DFT results

When Al(CH3) adsorbed on Rh(211) (1.07 nm² cell) is calculated with optB88-vdW//rev-vdW-DF2 (remark: not checked against measurements), the mean formation energy per adsorbate (0.9 per nm², against Al(s), CH4(g) and H2(g)) is -2.07 eV, the mean formation energy per adsorbate (3.7 per nm², against Al(s), CH4(g) and H2(g)) is -2.04 eV, the mean formation energy per adsorbate (5.6 per nm², against Al(s), CH4(g) and H2(g)) is -1.83 eV, the mean formation energy per adsorbate (7.5 per nm², against Al(s), CH4(g) and H2(g)) is -1.68 eV, the mean formation energy per adsorbate (8.4 per nm², against Al(s), CH4(g) and H2(g)) is -1.64 eV and the mean formation energy per adsorbate (9.4 per nm², against Al(s), CH4(g) and H2(g)) is -1.54 eV.
We ran rev-vdW-DF2 on OH adsorbed on N/Ti-terminated TiN(100) (1.07 nm² cell) (remark: not checked against measurements) and found that its mean formation energy per adsorbate (12.1 per nm², against H2O(g) and H2(g)) is -0.86 eV.
When an adlayer of MoCp on Si-terminated Mo3Si(110) (1.35 nm² cell) is calculated with rev-vdW-DF2 (remark: not checked against measurements; at best metastable in rev-vdW-DF2; a forced packing, past saturation), the mean formation energy per adsorbate (5.9 per nm², against Mo(s), CH4(g) and H2(g)) is 6.85 eV.
We ran RPBE//rev-vdW-DF2 on NH adlayer on Al-terminated Al3Ti(110) (1.4 nm² cell) (remark: not checked against measurements; the surface itself rearranges; at best metastable in rev-vdW-DF2; may be far too high, as forms that rebuild the surface were set aside) and found that its mean formation energy per adsorbate (15.0 per nm², against NH3(g) and H2(g)) is -0.18 eV.
When a layer of adsorbed Cl atoms on Si/Ti-terminated C54 TiSi2(131) (lattice parameters a < b < c) (1.11 nm² cell) is calculated with RPBE//rev-vdW-DF2 (remark: not checked against measurements; the surface itself rearranges), the mean formation energy per adsorbate (6.3 per nm², against Cl2(g)) is -1.95 eV, the mean formation energy per adsorbate (7.2 per nm², against Cl2(g)) is -1.83 eV and the mean formation energy per adsorbate (10.9 per nm², against Cl2(g)) is -1.33 eV.
When an adlayer of Me-amd on Al/Co-terminated CoAl(110) (1.6 nm² cell, Me-amd: N,N'-dimethylacetamidinate) is calculated with RPBE//rev-vdW-DF2 (remark: not checked against measurements; the program warned about an electronic state), the mean formation energy per adsorbate (1.3 per nm², against CH4(g), NH3(g) and H2(g)) is 4.97 eV.
We ran r2SCAN+rVV10//rev-vdW-DF2 on MeCp-covered Ir(111) (1.61 nm² cell) (remark: not checked against measurements; a forced packing, past saturation) and found that its mean formation energy per adsorbate (4.3 per nm², against CH4(g) and H2(g)) is 6.42 eV.
When BH adsorbed on Ni(111) (0.85 nm² cell) is calculated with optB88-vdW//rev-vdW-DF2 (remark: not checked against measurements), the mean formation energy per adsorbate (18.9 per nm², against BH3(g) and H2(g)) is -1.22 eV and the mean formation energy per adsorbate (21.2 per nm², against BH3(g) and H2(g)) is -1.10 eV.
We ran RPBE//rev-vdW-DF2 on an adlayer of MoCp on Mo(321) (1.67 nm² cell) (remark: not checked against measurements; a forced packing, past saturation) and found that its mean formation energy per adsorbate (4.8 per nm², against Mo(s), CH4(g) and H2(g)) is 6.78 eV.
When an adlayer of SiH on Si-terminated IrSi(011) (axes b < a < c) (1.57 nm² cell) is calculated with rev-vdW-DF2 (remark: not checked against measurements), the mean formation energy per adsorbate (0.6 per nm², against SiH4(g) and H2(g)) is -0.96 eV, the mean formation energy per adsorbate (2.5 per nm², against SiH4(g) and H2(g)) is -1.27 eV, the mean formation energy per adsorbate (5.7 per nm², against SiH4(g) and H2(g)) is -1.10 eV, the mean formation energy per adsorbate (6.4 per nm², against SiH4(g) and H2(g)) is -1.02 eV, the mean formation energy per adsorbate (7.6 per nm², against SiH4(g) and H2(g)) is -0.88 eV and the mean formation energy per adsorbate (12.7 per nm², against SiH4(g) and H2(g)) is -0.48 eV.
When (CH3)3CN/t-WSi2(112), Si-terminated surface (1.66 nm² cell) is calculated with optB88-vdW//rev-vdW-DF2 (remark: not checked against measurements; the surface itself rearranges), the mean formation energy per adsorbate (3.6 per nm², against CH4(g), NH3(g) and H2(g)) is 2.05 eV.
We ran optB88-vdW//rev-vdW-DF2 on NH adsorbed on Pt(111) (1.29 nm² cell) (remark: the surface itself rearranges; at best metastable in rev-vdW-DF2; lies above a mixture of thinner and denser layers in rev-vdW-DF2) and found that its mean formation energy per adsorbate (12.4 per nm², against NH3(g) and H2(g)) is 1.48 eV.
We ran optB88-vdW//rev-vdW-DF2 on CH3O-covered Mo/Si-terminated tetragonal MoSi2(110) (1.25 nm² cell) (remark: not checked against measurements; the surface itself rearranges; may be far too high, as forms that rebuild the surface were set aside) and found that its mean formation energy per adsorbate (12.0 per nm², against CH4(g), H2O(g) and H2(g)) is 0.82 eV.
We ran rev-vdW-DF2 on SiH3 adsorbed on Si/Ti-terminated Ti5Si3(0001) (1.44 nm² cell) (remark: not checked against measurements; the surface itself rearranges) and found that its mean formation energy per adsorbate (6.9 per nm², against SiH4(g) and H2(g)) is -0.82 eV and its mean formation energy per adsorbate (8.3 per nm², against SiH4(g) and H2(g)) is -0.53 eV.
When NH adsorbed on Co/Si-terminated CoSi2(110) (1.21 nm² cell) is calculated with rev-vdW-DF2 (remark: not checked against measurements), the mean formation energy per adsorbate (0.8 per nm², against NH3(g) and H2(g)) is -0.67 eV, the mean formation energy per adsorbate (2.5 per nm², against NH3(g) and H2(g)) is -0.70 eV and the mean formation energy per adsorbate (4.9 per nm², against NH3(g) and H2(g)) is -0.65 eV.
We ran r2SCAN+rVV10//rev-vdW-DF2 on atomic Si adlayer on Cu(111) (0.9 nm² cell) and found that its mean formation energy per adsorbate (1.1 per nm², against SiH4(g) and H2(g)) is 0.35 eV, its mean formation energy per adsorbate (13.3 per nm², against SiH4(g) and H2(g)) is -0.39 eV and its mean formation energy per adsorbate (14.4 per nm², against SiH4(g) and H2(g)) is -0.39 eV.
When a layer of adsorbed CH3O on the Al-terminated γ-TiAl(110) slab (1.37 nm² cell) is calculated with RPBE//rev-vdW-DF2 (remark: not checked against measurements; the surface itself rearranges; at best metastable in rev-vdW-DF2; may be far too high, as forms that rebuild the surface were set aside), the mean formation energy per adsorbate (11.7 per nm², against CH4(g), H2O(g) and H2(g)) is 1.11 eV and the mean formation energy per adsorbate (13.1 per nm², against CH4(g), H2O(g) and H2(g)) is 1.38 eV.
When an adlayer of dmpd on Ru(10-15) (1.69 nm² cell, dmpd: 2,4-dimethylpentadienyl) is calculated with optB88-vdW//rev-vdW-DF2 (remark: not checked against measurements), the mean formation energy per adsorbate (0.6 per nm², against CH4(g) and H2(g)) is 3.24 eV, the mean formation energy per adsorbate (1.2 per nm², against CH4(g) and H2(g)) is 3.40 eV, the mean formation energy per adsorbate (1.8 per nm², against CH4(g) and H2(g)) is 3.77 eV and the mean formation energy per adsorbate (2.4 per nm², against CH4(g) and H2(g)) is 4.18 eV.
We ran optB88-vdW//rev-vdW-DF2 on CHC adlayer on Si-terminated NiSi2(111) (1.15 nm² cell) (remark: not checked against measurements; the surface itself rearranges; at best metastable in rev-vdW-DF2; lies above a mixture of thinner and denser layers in rev-vdW-DF2) and found that its mean formation energy per adsorbate (11.3 per nm², against CH4(g) and H2(g)) is 3.76 eV.
When OH adsorbed on Hf/N-terminated HfN(100) (1.03 nm² cell) is calculated with rev-vdW-DF2 (remark: not checked against measurements; the program warned about an electronic state), the mean formation energy per adsorbate (1.0 per nm², against H2O(g) and H2(g)) is -1.73 eV, the mean formation energy per adsorbate (3.9 per nm², against H2O(g) and H2(g)) is -1.84 eV, the mean formation energy per adsorbate (5.8 per nm², against H2O(g) and H2(g)) is -1.83 eV, the mean formation energy per adsorbate (7.8 per nm², against H2O(g) and H2(g)) is -1.84 eV, the mean formation energy per adsorbate (9.7 per nm², against H2O(g) and H2(g)) is -1.82 eV and the mean formation energy per adsorbate (11.7 per nm², against H2O(g) and H2(g)) is -1.72 eV.
We ran r2SCAN+rVV10//rev-vdW-DF2 on Cl/HfSi(210) (atomic adlayer, Si-terminated substrate, b < c < a) (1.07 nm² cell) (remark: not checked against measurements; the surface itself rearranges) and found that its mean formation energy per adsorbate (9.4 per nm², against Cl2(g)) is -2.16 eV.
We ran rev-vdW-DF2 on an adlayer of Cp on N-terminated ε-TaN(10-11) (1.12 nm² cell) (remark: not checked against measurements; a forced packing, past saturation) and found that its mean formation energy per adsorbate (4.5 per nm², against CH4(g) and H2(g)) is 5.07 eV.
We ran r2SCAN+rVV10//rev-vdW-DF2 on an adlayer of SiCl on Si-terminated NbSi2(10-12) (1.53 nm² cell) (remark: not checked against measurements) and found that its mean formation energy per adsorbate (0.7 per nm², against SiH4(g), HCl(g) and H2(g)) is -1.68 eV, its mean formation energy per adsorbate (2.6 per nm², against SiH4(g), HCl(g) and H2(g)) is -1.71 eV, its mean formation energy per adsorbate (3.9 per nm², against SiH4(g), HCl(g) and H2(g)) is -1.69 eV, its mean formation energy per adsorbate (7.8 per nm², against SiH4(g), HCl(g) and H2(g)) is -1.36 eV and its mean formation energy per adsorbate (8.5 per nm², against SiH4(g), HCl(g) and H2(g)) is -1.28 eV.
We ran RPBE//rev-vdW-DF2 on an adlayer of N(CH3)2 on W(110) (1.14 nm² cell) (remark: a forced packing, past saturation) and found that its mean formation energy per adsorbate (6.1 per nm², against CH4(g), NH3(g) and H2(g)) is 2.97 eV and its mean formation energy per adsorbate (7.0 per nm², against CH4(g), NH3(g) and H2(g)) is 3.72 eV.